Calculated properties

compound; space group; experiment; method; result
BaSrInSbO6; No. 216; -; r2SCAN shifted to the HSE06 gap; "refractive index in the long-wavelength limit 1.94; high-frequency dielectric constant 3.76; n(589 nm) 1.98; νd 31; direct absorption onset at α = 1 μm⁻¹ 3.56 eV; calculated onset energy in excess of the band gap Eg 0.67 eV"
C15H8ClFO2; No. 2; -; r2SCAN+rVV10 shifted to the HSE06 gap; "refractive index in the long-wavelength limit 1.85; high-frequency dielectric constant 3.43; n(589 nm) 1.92; long-wavelength Δn 0.336; birefringence at a wavelength of 589 nm 0.401; νd 15"
magnetoplumbite-type lead hexaaluminate; -; -; r2SCAN shifted to the HSE06 gap + spin-orbit coupling; "refractive index in the long-wavelength limit 1.83; high-frequency dielectric constant 3.33; n(589 nm) 1.85; long-wavelength Δn 0.025; birefringence at a wavelength of 589 nm 0.030; νd 43"
K2Cu2TiS4; No. 132; -; r2SCAN shifted to the HSE06 gap; "refractive index in the long-wavelength limit 2.29; high-frequency dielectric constant 5.25; n(589 nm) 2.46; long-wavelength Δn 0.193; birefringence at a wavelength of 589 nm 0.254; νd 8.7"
TlV2O4(IO3)3; No. 46; -; r2SCAN shifted to the HSE06 gap; "refractive index in the long-wavelength limit 2.23; high-frequency dielectric constant 4.97; n(589 nm) 2.37; long-wavelength Δn 0.270; birefringence at a wavelength of 589 nm 0.385; νd 9.6"
C17H15BrO2; P21; -; r2SCAN+rVV10 shifted to the HSE06 gap; "refractive index in the long-wavelength limit 1.94; high-frequency dielectric constant 3.75; n(589 nm) 2.12; long-wavelength Δn 0.634; birefringence at a wavelength of 589 nm 0.989; direct absorption onset at α = 1 μm⁻¹ 2.75 eV"
K4Tb3TmSe8; R-3m; -; r2SCAN+rVV10 shifted to the HSE06 gap; "refractive index in the long-wavelength limit 2.29; high-frequency dielectric constant 5.23; n(589 nm) 2.43; long-wavelength Δn 0.126; birefringence at a wavelength of 589 nm 0.175; direct absorption onset at α = 1 μm⁻¹ 3.47 eV"
C8H10O5; No. 4; -; r2SCAN+rVV10 shifted to the HSE06 gap; "refractive index in the long-wavelength limit 1.66; high-frequency dielectric constant 2.76; n(589 nm) 1.69; long-wavelength Δn 0.131; birefringence at a wavelength of 589 nm 0.154; νd 38"
Cs2RbMn2Cl7; No. 139; -; r2SCAN+U+rVV10 shifted to the HSE06 gap; "refractive index in the long-wavelength limit 1.72; high-frequency dielectric constant 2.97; n(589 nm) 1.75; long-wavelength Δn 0.001; birefringence at a wavelength of 589 nm 0.002; νd 41"
FeMo2Se4; No. 2; -; r2SCAN shifted to the HSE06 gap; "refractive index in the long-wavelength limit 3.95; high-frequency dielectric constant 15.6; n(589 nm) 4.44; long-wavelength Δn 0.375; birefringence at a wavelength of 589 nm 1.007; direct absorption onset at α = 1 μm⁻¹ 0.98 eV"
Cd3(BO3)(PO4); No. 33; -; r2SCAN shifted to the HSE06 gap; "refractive index in the long-wavelength limit 1.77; high-frequency dielectric constant 3.13; n(589 nm) 1.79; long-wavelength Δn 0.039; birefringence at a wavelength of 589 nm 0.043; νd 48"
Ag6TeS2; No. 15; -; r2SCAN shifted to the HSE06 gap; "refractive index in the long-wavelength limit 3.18; high-frequency dielectric constant 10.1; n(589 nm) 3.99; long-wavelength Δn 0.234; birefringence at a wavelength of 589 nm 0.403; direct absorption onset at α = 1 μm⁻¹ 1.15 eV"
C8H20ClCrNO3; No. 5; -; r2SCAN+rVV10 shifted to the HSE06 gap; "refractive index in the long-wavelength limit 1.70; high-frequency dielectric constant 2.90; n(589 nm) 1.73; long-wavelength Δn 0.052; birefringence at a wavelength of 589 nm 0.057; νd 32"
BaMn2F6; No. 162; -; r2SCAN+U shifted to the HSE06 gap; "refractive index in the long-wavelength limit 1.46; high-frequency dielectric constant 2.14; n(589 nm) 1.47; long-wavelength Δn 0.005; birefringence at a wavelength of 589 nm 0.005; νd 76"
ZnNiHfO4; No. 74; -; r2SCAN+U shifted to the HSE06 gap; "refractive index in the long-wavelength limit 2.00; high-frequency dielectric constant 3.99; n(589 nm) 2.04; long-wavelength Δn 0.062; birefringence at a wavelength of 589 nm 0.065; νd 37"
AgCu2NbSe4; P-42m; -; r2SCAN+rVV10 shifted to the HSE06 gap; "refractive index in the long-wavelength limit 2.65; high-frequency dielectric constant 7.03; n(589 nm) 2.93; long-wavelength Δn 0.117; birefringence at a wavelength of 589 nm 0.186; direct absorption onset at α = 1 μm⁻¹ 2.76 eV"
La4O4(PO4)Cl; No. 31; -; r2SCAN shifted to the HSE06 gap; "refractive index in the long-wavelength limit 1.88; high-frequency dielectric constant 3.53; n(589 nm) 1.91; long-wavelength Δn 0.036; birefringence at a wavelength of 589 nm 0.038; νd 47"
Co2ThPaO8; No. 119; -; r2SCAN+U shifted to the HSE06 gap; "refractive index in the long-wavelength limit 2.31; high-frequency dielectric constant 5.36; n(589 nm) 2.57; long-wavelength Δn 0.219; birefringence at a wavelength of 589 nm 0.298; direct absorption onset at α = 1 μm⁻¹ 2.27 eV"
LiC5H3O2N4·2H2O; No. 1; -; r2SCAN+rVV10 shifted to the HSE06 gap; "refractive index in the long-wavelength limit 1.73; high-frequency dielectric constant 3.00; n(589 nm) 1.77; long-wavelength Δn 0.425; birefringence at a wavelength of 589 nm 0.481; νd 23"
FeIn2O4; No. 141; -; r2SCAN+U shifted to the HSE06 gap; "refractive index in the long-wavelength limit 2.00; high-frequency dielectric constant 3.98; n(589 nm) 2.07; long-wavelength Δn 0.011; birefringence at a wavelength of 589 nm 0.014; direct absorption onset at α = 1 μm⁻¹ 2.63 eV"
ordered SiTe1.5S0.5; No. 8; -; r2SCAN+rVV10 shifted to the HSE06 gap; "refractive index in the long-wavelength limit 2.57; high-frequency dielectric constant 6.59; n(589 nm) 2.88; long-wavelength Δn 0.416; birefringence at a wavelength of 589 nm 0.553; direct absorption onset at α = 1 μm⁻¹ 2.06 eV"
Al2O3 (aluminum oxide); No. 12; "Al2O3 (corundum, R-3c): size of the birefringence = 0.008 (single crystal, visible); Al2O3 (phase not stated): electronic permittivity = 3.1 (from n squared); Al2O3 (sapphire, R-3c): refractive index = 1.76 (visible)"; r2SCAN shifted to the HSE06 gap; "refractive index in the long-wavelength limit 1.60; high-frequency dielectric constant 2.57; n(589 nm) 1.61; long-wavelength Δn 0.021; birefringence at a wavelength of 589 nm 0.022; νd 77"
Rb2AgGdCl6; No. 225; -; r2SCAN+rVV10 shifted to the HSE06 gap; "refractive index in the long-wavelength limit 1.67; high-frequency dielectric constant 2.78; n(589 nm) 1.69; νd 49; direct absorption onset at α = 1 μm⁻¹ 5.48 eV; calculated onset energy in excess of the band gap Eg 0.49 eV"
Cs2UF8; No. 44; -; r2SCAN shifted to the HSE06 gap + spin-orbit coupling; "refractive index in the long-wavelength limit 1.61; high-frequency dielectric constant 2.58; n(589 nm) 1.64; long-wavelength Δn 0.045; birefringence at a wavelength of 589 nm 0.050; νd 25"
SiO2; Imma; "SiO2 (phase not stated): size of the birefringence = 0.009; SiO2 (quartz): refractive index = 1.544 (at 589 nm, uniaxial crystal); SiO2 (α-quartz, P3121): electronic permittivity = 2.4"; r2SCAN shifted to the HSE06 gap; "refractive index in the long-wavelength limit 1.38; high-frequency dielectric constant 1.89; n(589 nm) 1.38; long-wavelength Δn 0.001; birefringence at a wavelength of 589 nm 0.001; νd 87"
RbNaYF5; No. 15; -; r2SCAN shifted to the HSE06 gap; "refractive index in the long-wavelength limit 1.37; high-frequency dielectric constant 1.87; n(589 nm) 1.37; long-wavelength Δn 0.015; birefringence at a wavelength of 589 nm 0.016; νd 92"
Cu3TaTe2Se2; No. 35; -; r2SCAN+rVV10 shifted to the HSE06 gap; "refractive index in the long-wavelength limit 2.86; high-frequency dielectric constant 8.20; n(589 nm) 3.26; long-wavelength Δn 0.120; birefringence at a wavelength of 589 nm 0.186; direct absorption onset at α = 1 μm⁻¹ 2.52 eV"
Li3PaTi4O12; Im-3; -; r2SCAN shifted to the HSE06 gap; "refractive index in the long-wavelength limit 2.35; high-frequency dielectric constant 5.53; n(589 nm) 2.46; νd 16; direct absorption onset at α = 1 μm⁻¹ 3.52 eV; calculated onset energy in excess of the band gap Eg 0.41 eV"
Cs2UI4Cl2; No. 12; -; r2SCAN+U shifted to the HSE06 gap; "refractive index in the long-wavelength limit 1.87; high-frequency dielectric constant 3.49; n(589 nm) 1.93; long-wavelength Δn 0.089; birefringence at a wavelength of 589 nm 0.121; direct absorption onset at α = 1 μm⁻¹ 2.77 eV"
Na2TlSbBr6; No. 146; -; r2SCAN+rVV10 shifted to the HSE06 gap; "refractive index in the long-wavelength limit 2.09; high-frequency dielectric constant 4.35; n(589 nm) 2.22; long-wavelength Δn 0.002; birefringence at a wavelength of 589 nm 0.005; νd 10"
Cs5Au4I; No. 123; -; r2SCAN shifted to the HSE06 gap + spin-orbit coupling; "refractive index in the long-wavelength limit 2.30; high-frequency dielectric constant 5.29; n(589 nm) 2.67; long-wavelength Δn 0.009; birefringence at a wavelength of 589 nm 0.012; direct absorption onset at α = 1 μm⁻¹ 1.93 eV"
Cs2Gd4Cu4S9; No. 12; -; r2SCAN shifted to the HSE06 gap; "refractive index in the long-wavelength limit 2.50; high-frequency dielectric constant 6.25; n(589 nm) 2.72; long-wavelength Δn 0.088; birefringence at a wavelength of 589 nm 0.152; direct absorption onset at α = 1 μm⁻¹ 2.57 eV"